Simulation summary

| compound | space group | case | functional | remark | result |
|---|---|---|---|---|---|
| hexagonal SnTi | P63/mmc, No. 194 | - | rev-vdW-DF2 | without LO-TO splitting | highest optical phonon frequency at Γ 257 1/cm |
| tetragonal ordered Al0.75In0.25N | I4/mmm, No. 139 | - | DFT (r2SCAN) | - | computed band gap Eg 3.0 eV |
| tetragonal NbVLiO4 | P4322, No. 95 | - | HSE03 | not the ground state | total magnetic moment per atom 0.4 μB per atom |
| Hf3Zr3N4O6 | Cm | +2% uniaxial strain along [010] | RPBE | - | computed lowest direct bandgap 3.024 eV |